First-principles data

- Ag3Ba4LiPd4Zn4 [R3m, no. 160]: r2SCAN+D3(BJ)-ATM density of electronic states g(E) within roughly 0.4 eV on either side of the Fermi level 0.402 states/eV per atom, E_mix (ref. BaPdAgZn and BaPdLiZn, both R3m) -6.263 meV per atom